According to GGA-PBEsol, NaAgGa2O4 (R-3m) (1 + 1 superlattice) has a theoretical density of 5.720 g/cm³, an average nearest-neighbor distance of 2.027 Å, a unit-cell parameter a of 3.006 Å, a c of 37.20 Å, a mean bond length at the Ag site for 2-fold coordination of 2.079 Å and a mean bond length at the Na site for 2-fold coordination of 2.092 Å.
According to r²SCAN, monoclinic AlGa4InNAs5 (Cm, #8) has a theoretical density of 5.240 g/cm³, an average nearest-neighbor distance of 2.300 Å, a unit-cell parameter a of 20.25 Å, a b-axis length of 3.939 Å, a c of 6.812 Å and a lattice parameter β (conventional cell) of 109.3 degrees.